Computed values

According to rev-vdW-DF2, the reaction TaBr* → Ta* + Br* on N-terminated ε-TaN(10-11) has a Ta-Br distance in the transition state (breaking bond) of 3.32 Å, a magnitude of the transition state's imaginary frequency (rigid slab) of 45 cm-1, a net Bader charge on the adsorbate in the transition state of 0.33 e and a zero-point correction to the forward barrier of -0.01 eV.